{"compound": "cubic diamond (carbon)", "system": "substitutional silicon dopant neighboring a substitutional sulfur dopant, charge -1, spin 1/2, about Cs symmetry, nucleus: C with 4 C at 1.50 to 1.57 Å, 1.5 Å from the atom with the most spin", "method": "DD-PBE0 on HSE06 geometries", "carbon-13 contact hyperfine coupling [MHz]": 37.9, "anisotropic ¹³C HFC A_aniso (A∥ = A_iso + 2A_aniso) [MHz]": 1.08, "net unpaired spin inside the atomic Voronoi polyhedron [electrons]": 0.007}
{"compound": "3C-SiC", "space_group": "F-43m", "system": "Ag on Si's site, 3C polytype, charge +1, spin 1, about C3v symmetry, nucleus: C with 3 Si at 1.85 to 1.88 Å and 1 Ag at 2.13 Å, with the most spin, mean of 3 alike", "method": "r2SCAN on HSE06 geometries", "remark": "in a test radical the isotropic part was over 25% off the all-electron value", "carbon-13 contact hyperfine coupling [MHz]": 31.8, "anisotropic ¹³C HFC A_aniso (A∥ = A_iso + 2A_aniso) [MHz]": 18.6}